Simulation summary

[harmonic transition-state theory on RPBE//rev-vdW-DF2] SiF₃I* dissociation to SiF₃* and I* on Mo/Si-terminated t-MoSi₂(110) (remark: DFT didn't follow the whole path): 200 °C forward rate constant, log10(k/s⁻¹) = 9.6, 300 °C forward rate constant, log10(k/s⁻¹) = 10.1, 400 °C forward rate constant, log10(k/s⁻¹) = 10.5, log10 of the reverse rate coefficient in s⁻¹ per surface site at 300 °C, for unit coverages of the reacting species = -1.7, base-10 logarithm of the reactive sticking coefficient at 300 °C = -6.1